Simulation summary

Within HSE06, a (1 0 0)-oriented surface of tantalum gallium nitride (Ta4Ga2N) (Pbam) (10.8 Å thin film) (remark: doubtful: it includes the strain energy of another functional's geometry) is found to have a surface energy σ of 2.84 J/m².

Within LDA, a (11-20)-oriented surface of magnesium scandium oxide (MgSc2O) (R3m) (6.4 Å thin film) (remark: doubtful: it includes the strain energy of another functional's geometry) is found to have a surface energy σ of 1.30 J/m².

A (1 0 0)-oriented surface of titanium nickel germanide (TiNiGe2) (P4/nmm) (3.7 Å thin film) was studied in MACE-MPA-0 (machine-learned potential), where its surface energy σ equals 1.07 J/m².

Zn2SeTe (1 1 0) (I-42d) (18.6 Å thin film) was studied in N12-SX (remark: doubtful: it includes the strain energy of another functional's geometry), where its surface energy σ equals 0.29 J/m².

Ga4AlAs4Sb (11-20) (R3m) (4.1 Å thin film) was studied in HSE06, where its surface energy σ equals 0.49 J/m².

Within PBEsol, the (110) surface of SrAuP (P213) (9.3 Å film) is found to have a surface energy σ of 0.63 J/m².

The (10-10) surface of Pb3CdS2Se2 (R-3m) (6.0 Å film) was studied in LDA (remark: doubtful: it includes the strain energy of another functional's geometry), where its surface energy σ equals 0.54 J/m².

Within r2SCAN, a (1 0 1)-oriented surface of Ca3Ag2Zn intermetallic (P4/mmm) (3.4 Å thin film) is found to have a surface energy σ of 0.84 J/m².